{"formula": "wurtzite GaN", "sg": "P63mc", "case": "K on Ga's site, charge +1, spin 3/2, about Cs symmetry, nucleus: Ga with 4 N at 1.92 to 1.94 Å, 1.94 Å from the atom with the most spin, mean of 4 alike", "xc": "DD-PBE0 on HSE06 geometries", "remark": "a state with opposed spins is lower; the ground state is unsure", "quadrupole coupling eQVzz/h of ⁶⁹Ga [MHz]": 15.6, "net spin on the atom (in its Voronoi cell) [electrons]": -0.007}